Calculated properties

At the PBEsol level, ordered Co$_{3}$As$_{0.5}$P$_{0.5}$ (C2) ((010) plane strained biaxially by -1%) shows a volume of 10.8 Å³/atom.